compound & symmetry & theory & result \\
\hline
thallium molybdenum fluoride (Tl$_{3}$MoF$_{6}$) & R-3m, no. 166 & r2SCAN+U & ⟨V$_{Bader}$⟩(Tl) 27.8 Å^3; ⟨V$_{Bader}$⟩(Mo) 12.8 Å^3; ⟨V$_{Bader}$⟩(F) 15.2 Å^3 \\
gadolinium cobalt chloride (Gd$_{6}$CoCl$_{10}$) & P-1, no. 2 & r2SCAN+rVV10 & ⟨V$_{Bader}$⟩(Gd) 18.3 Å^3; ⟨V$_{Bader}$⟩(Co) 27.5 Å^3; ⟨V$_{Bader}$⟩(Cl) 32.4 Å^3 \\